{"formula": "Ti2CuC", "sg": "P63/mmc", "xc": "r²SCAN", "modulus of rigidity (G) [GPa]": 37, "modulus of elasticity [GPa]": 102}
{"formula": "zinc-blende ZnSe", "sg": "F-43m", "xc": "r²SCAN+rVV10", "modulus of rigidity (G) [GPa]": 30, "modulus of elasticity [GPa]": 78, "experiment": "shear modulus = 28.5 GPa (polycrystal), Young's modulus = 70 GPa (polycrystal, CVD)"}